First-principles data

formula; case; method; remark; initial-state O 1s core-level shift (CLS) from the mean O binding energy in the defect-free film [eV]; initial-state chemical shift of the O 1s XPS binding energy from the same atom's defect-free value [eV]
low-density amorphous InGaZnO4 (5.24 g/cm³); "O atom (bonded to 2 In and 2 Zn; 3.78 Å from the defect) at interstitial H (charge -1; as H on metal; nearest metals Zn at 1.6 Å, Zn at 2.6 Å, Ga at 2.7 Å, Zn at 3.1 Å and In at 3.1 Å)"; DFT-r2SCAN; "not checked against measurements; a learned potential made the glass; usually not the lowest form at this charge; without the cell's charged background, about 0.2 eV higher per unit of positive charge; with the core hole its sign may differ"; 0.34; -0.03